{"compound": "rhombohedral Zr₃O₂", "space_group": "R3̄c", "system": "neutral missing O atom (V_O), under oxygen-rich conditions", "method": "r2SCAN", "formation energy [eV]": 5.3}